{"compound": "Pd5Pb7", "space_group": "No. 107", "system": "constrained to the Pd5Sn7 lattice", "method": "SevenNet-l3i5 (machine-learned potential)", "lowest zone-center optical phonon frequency (negative if imaginary) [cm^-1]": 32.28}
{"compound": "Ba2Lu2O5", "space_group": "No. 123", "system": "(001) biaxial strain, ε = -1.5%", "method": "PBEsol", "lowest zone-center optical phonon frequency (negative if imaginary) [cm^-1]": -34.14, "orientationally averaged electronic relative permittivity εr,∞": 4.458, "orientationally averaged refractive index in the long-wavelength limit": 2.111, "optical anisotropy Δn (ne − no)": 0.026}
{"compound": "η-AuSn4", "space_group": "No. 68", "system": "uniaxially strained by +1.6% along [100]", "method": "PBEsol", "lowest zone-center optical phonon frequency (negative if imaginary) [cm^-1]": 29.61}
{"compound": "6H-SiC", "space_group": "P63mc", "system": "-1% biaxial strain in the (10-10) plane", "method": "r2SCAN", "lowest zone-center optical phonon frequency (negative if imaginary) [cm^-1]": 146.6, "orientationally averaged electronic relative permittivity εr,∞": 6.568, "orientationally averaged refractive index in the long-wavelength limit": 2.563, "expt.": "unstrained SiC (6H, P63mc): electronic permittivity = 6.7 (300 K), refractive index = 2.7"}
{"compound": "CaNbSbO6", "space_group": "No. 8", "method": "r2SCAN", "lowest zone-center optical phonon frequency (negative if imaginary) [cm^-1]": 136.9, "orientationally averaged electronic relative permittivity εr,∞": 3.761, "orientationally averaged refractive index in the long-wavelength limit": 1.939}
{"compound": "NaBiHf2O6", "space_group": "No. 44", "method": "r2SCAN+D3(BJ)-ATM", "lowest zone-center optical phonon frequency (negative if imaginary) [cm^-1]": 29.53, "orientationally averaged electronic relative permittivity εr,∞": 4.845, "orientationally averaged refractive index in the long-wavelength limit": 2.201}
{"compound": "B7N4P3", "space_group": "No. 119", "method": "r2SCAN", "lowest zone-center optical phonon frequency (negative if imaginary) [cm^-1]": 191.7, "direction-averaged lattice contribution to the thermal conductivity at 300 K [W/m-K]": 96.81, "lattice thermal conductivity κ⊥ (normal to c) at 300 K [W/m-K]": 117.2, "direction-averaged lattice contribution to the thermal conductivity at 300 K with every element isotopically pure [W/m-K]": 104.7}
{"compound": "CaScCu2Ge2", "space_group": "P-3m1", "method": "SevenNet-0 (machine-learned potential)", "lowest zone-center optical phonon frequency (negative if imaginary) [cm^-1]": 81.12}
{"compound": "YHg2", "space_group": "No. 191", "method": "PET-OMat-S (machine-learned potential)", "lowest zone-center optical phonon frequency (negative if imaginary) [cm^-1]": 25.77}
{"compound": "PbSi4C4Sn", "space_group": "No. 156", "method": "PBEsol", "lowest zone-center optical phonon frequency (negative if imaginary) [cm^-1]": 22.54}
{"compound": "Co2FeAl", "space_group": "No. 225", "system": "(001) biaxial strain, ε = -1%", "method": "SevenNet-0 (machine-learned potential)", "lowest zone-center optical phonon frequency (negative if imaginary) [cm^-1]": 178.2}
{"compound": "Nb3Ru2Cu", "space_group": "No. 123", "method": "PBEsol", "lowest zone-center optical phonon frequency (negative if imaginary) [cm^-1]": 94.40}